Simulation summary

formula	system	theory	remark	core-level Hf 4f7/2 binding energy (from the vacuum level of the adsorbate-free surface, calibrated to one measured line) [eV]
(001)-oriented monoclinic HfO₂ after surface hydroxylation (7.6 × 10¹⁴ OH/cm² in bridging sites)	surface Hf atom (bonded to 6 O, and to O of the adsorbate; 1.0 Å below the adsorbate-free surface's top heavy atom) beside reacted acetylacetone (enol) (split into C5H7O2 (on Hf) and H (on O)), θ = 0.95 nm⁻²	r²SCAN ΔSCF on r²SCAN+rVV10 geometries	its lab check passed, but had no case like this; its calibration, in a metal, may not carry over; other products may be lower; less sure for a transition metal in a compound	21.71